Computed values

Crystal	Space group	Method	Result
Nb2RhIr	P4/mmm	r2SCAN meta-GGA	field gradient's asymmetry (Nb) 0.09
La2Ir4PdGe3	P-4m2, #115	r2SCAN meta-GGA	field gradient's asymmetry (La) 0.19
YRhPtAu	Pmmm, #47	r2SCAN meta-GGA	field gradient's asymmetry (Y) 0.13; field gradient Vzz (Pt) -13.9 ×10²¹ V/m²; field gradient's asymmetry (Pt) 0.16
Y2NiIrSi4	Amm2, #38	r2SCAN meta-GGA	field gradient's asymmetry (Ni) 0.31; field gradient Vzz (Ir) 3.25 ×10²¹ V/m²; field gradient's asymmetry (Ir) 0.68